Computed values

formula & symmetry & theory & theoretical energy band gap [eV] \\
\hline
CaMn3O4 & Pm-3m & r2SCAN+U & 2.46 \\